formula  symmetry  method  E<sub>form</sub> [eV per atom]
PdAuSn  F-43m  revTPSS  -0.08
SrCaMgP<sub>2</sub>  Cmc2<sub>1</sub>  PET-OMat-S+D3(BJ) (machine-learned potential)  -1.12
SrCaCdI<sub>6</sub>  P312  PET-OMat-S+D3(BJ) (machine-learned potential)  -1.60
BaSrTa<sub>2</sub>O<sub>6</sub>  P4/mmm  vdW-DF-cx  -3.22